DFT results

According to r²SCAN molecular dynamics, one impact of a neutral 25 eV Ar atom on Si(100)-(2×1), with one H on each dimer atom, after adding 2.5 HCl per nm² (incidence along the surface normal, lateral distance 0.89 Å to the H atom 0.8 Å below the top and 0.40 Å to the Si atom 2.1 Å below the top, slab temperature 0 K, at peak projectile force) (remark: one trajectory, not a mean) has a force F exerted on the projectile of 27.2 eV/Å, a d(projectile–nearest Si) of 1.60 Å, a projectile depth below the topmost host atom (negative if above) of 0.91 Å and a kinetic energy of the projectile of 9.04 eV. At the r²SCAN molecular dynamics level, one impact of a neutral 25 eV Xe atom on single free-standing layer of hexagonal BN (incident along the normal, aimed at a point 0.1 Å from the highest B atom, on a line that passes 0.10 Å from B at the top and 1.38 Å from N at the top, slab at 0 K, at the moment of the greatest force on the projectile) (remark: one trajectory, not a mean) shows a force F exerted on the projectile of 18.3 eV/Å, a d(projectile–nearest B) of 1.88 Å, a projectile depth below the topmost host atom (negative if above) of -1.53 Å and a kinetic energy of the projectile of 12.62 eV. At the r²SCAN molecular dynamics level, one impact of a neutral 50 eV Ar atom on fluorinated monoclinic HfO2(-111) with 18.3 F per nm², after 4.6 exchanges per nm² of O for 2 F (incidence along the surface normal, lateral distance 0.85 Å to the F atom 2.1 Å below the top and 1.61 Å to the Hf atom 2.9 Å below the top, slab temperature 0 K, at peak projectile force) (remark: one trajectory, not a mean) shows a force F exerted on the projectile of 35.8 eV/Å, a d(projectile–nearest F) of 1.49 Å, a projectile depth below the topmost host atom (negative if above) of 1.24 Å and a kinetic energy of the projectile of 32.25 eV. At the r²SCAN molecular dynamics level, one impact of a neutral 50 eV Ar atom on rearranged form of bare β-Si3N4(0001) (incident along the normal, aimed at a point 0.1 Å from the highest atom, which is N, on a line that passes 0.10 Å from N at the top and 1.47 Å from Si 0.6 Å below the top, slab at 0 K, at the moment of the greatest force on the projectile) (remark: one trajectory, not a mean) shows a force F exerted on the projectile of 39.9 eV/Å, a d(projectile–nearest N) of 1.27 Å and a kinetic energy of the projectile of 20.83 eV. At the r²SCAN molecular dynamics level, one impact of a neutral 5 eV H atom on bare TiN(100) surface (incident along the normal, aimed at a point 0.1 Å from the highest Ti atom, on a line that passes 0.10 Å from Ti 0.2 Å below the top and 0.10 Å from N 2.2 Å below the top, slab at 0 K, at the moment of the greatest force on the projectile) (remark: one trajectory, not a mean; leaves out the loss to the electrons, which may be larger) shows a force F exerted on the projectile of 29.1 eV/Å, a d(projectile–nearest Ti) of 1.03 Å, a projectile depth below the topmost host atom (negative if above) of -0.86 Å and a kinetic energy of the projectile of 0.11 eV. According to r²SCAN molecular dynamics, one impact of a neutral 25 eV He atom on bare W(100) (incident along the normal, on a line that passes 1.81 Å from W at the top and 1.89 Å from W at the top, slab at 0 K, at the moment of the greatest force on the projectile) (remark: one trajectory, not a mean) has a force F exerted on the projectile of 90.3 eV/Å, a d(projectile–nearest W) of 1.02 Å and a projectile depth below the topmost host atom (negative if above) of 3.88 Å. At the r²SCAN molecular dynamics level, one impact of a neutral 25 eV Cl atom on adsorbate-free Ru(0001) (perpendicular impact, aimed 0.77 Å laterally from a surface Ru at the very top and 1.30 Å from a deeper Ru 2.0 Å beneath the top, 0 K slab, at the instant of greatest force on the projectile) (remark: one trajectory, not a mean) shows a force F exerted on the projectile of 66.8 eV/Å, a d(projectile–nearest Ru) of 1.47 Å, a projectile depth below the topmost host atom (negative if above) of -1.10 Å and a kinetic energy of the projectile of 8.79 eV.